First-principles data

indium aluminum gallium selenide (In3AlGa2Se6), 2D slab by PBE+rVV10L => electron effective mass 0.18 m0
AlBN2 in Pmc21, orthorhombic by DFT (PBEsol) => electron effective mass 0.69 m0
Si2SeS3 in Cm by RPBE+D3 => electron effective mass 0.86 m0
SnGe2Si3N8 in Pm by r2SCAN meta-GGA => electron effective mass 0.36 m0
SrY2B2O7 in R32 by DFT (PBEsol) => electron effective mass 0.57 m0
zirconium tin platinum sulfide (Zr2SnPtS8) in C2/m, monoclinic by GFN1-xTB (tight binding) (remark: doubtful: it relaxed to a cell whose proportions differ from the given one's by over 8%) => electron effective mass 0.79 m0
SrPb2F6 in P-3m1 by DFT (PBE) (remark: doubtful) => electron effective mass 1.01 m0
Ge4SSe3 in Pm, monoclinic by r2SCAN+rVV10 => electron effective mass 0.27 m0
sodium hafnium tungsten oxide (Na2HfWO6) in R-3, rhombohedral by DFT (PBE) (remark: doubtful) => electron effective mass 0.54 m0
scandium indium nitride (ScInN2) in C2/m, monoclinic by DFT-LDA (remark: doubtful) => electron effective mass 0.63 m0
LaGe2TaO8 in I-4m2, tetragonal by r2SCAN+D3(BJ)-ATM => electron effective mass 2.19 m0
brucite (MgH2O2), 2D slab, 3 layers thick by PBE+D3(BJ) => electron effective mass 0.83 m0
indium gallium sulfide (InGaS2) in R3m, rhombohedral by PBEsol+D3 => electron effective mass 0.15 m0
Ba2WTeO8 in I-4, tetragonal by DFT (PBE) => electron effective mass 0.98 m0
indium aluminum gallium nitride (In3Al2GaN6) in Cm, monoclinic by PBE+D3(BJ) => electron effective mass 0.14 m0
SnGeSSe in P21/m by DFT-LDA => electron effective mass 0.20 m0
SnSi2HfO8 in Pmmm, orthorhombic by DFT (PBE) => electron effective mass 0.45 m0
ZnSiN2 in R3m by DFT (PBEsol) => electron effective mass 0.22 m0
Mo4Te3SSe4, 2D slab by DFT (PBEsol) => electron effective mass 1.89 m0
In2Ga2SSe3 in Cm, monoclinic by PBE+rVV10L => electron effective mass 0.11 m0
InGaTe2 in P63mc, sheet, 1 layer by PBE+D3(BJ) (remark: doubtful) => electron effective mass 0.13 m0
CsYCdTe2Se in Cmcm, orthorhombic by RPBE => electron effective mass 0.37 m0
MgZn4SSe4 in R3m, rhombohedral by r2SCAN meta-GGA => electron effective mass 0.16 m0
In4Se3S in Pm, monoclinic by RPBE => electron effective mass 0.10 m0
BaSrZnTeO6 in F-43m, cubic by PBEsol+U => electron effective mass 0.22 m0
TlTiAsSe5 in P-1 by DFT (PBEsol) (remark: doubtful) => electron effective mass 0.85 m0
BP in P63/mmc, sheet, 4 layers by DFT (PBE) (remark: doubtful: the gap is so narrow that the bands may be inverted) => electron effective mass 0.04 m0
hafnium zirconium titanium sulfide (Hf2ZrTi2S10) in C2, monoclinic, 2D slab, number of layers: 1 by rev-vdW-DF2 (remark: doubtful) => electron effective mass 0.50 m0
Li2ZnSi2O6 in P2 by r2SCAN meta-GGA => electron effective mass 0.53 m0
alpha-PtO2 in P-3m1, trigonal, 2D slab, 3 layers thick by r2SCAN meta-GGA => electron effective mass 0.97 m0
PbZnO2 in P4mm, sheet, 1 layer by rVV10 => electron effective mass 0.44 m0
lithium zinc cadmium chloride (Li4ZnCdCl8) in F-43m, cubic by PBE+D3 => electron effective mass 0.41 m0